Calculated properties

Formula & Symmetry & Method & Bulk modulus divided by modulus of rigidity & vl [km/s] & Transverse wave speed cT [km/s] & Mean sound velocity vm [km/s] & Debye characteristic temperature [K] & Minimal lattice thermal conductivity (k_min) [W m⁻¹ K⁻¹] \\
\hline
SiTe & Cmc2₁ & r2SCAN+rVV10 & 1.53 & 3.44 & 2.03 & 2.25 & 219 & 0.45 \\